When BaPd12B6 [R-3m] is calculated with r²SCAN, the volume-normalized absorption cross section of a small nanosphere in water (400–700 nm) is 18 μm²/μm³ and the volume-normalized absorption cross section of a small nanosphere in water (700–1350 nm) is 5.7 μm²/μm³.